Computed values

crystal; symmetry; functional; formation energy per atom [eV/atom]
RbNpO4; Amm2, No. 38; PBE; -2.4
Ti3Ga4; I4/mmm; r²SCAN; -0.5